DFT results

Mg7Si2Te3 (Imm2) | DFT (PBE) | theoretical minimum direct band gap 0.94 eV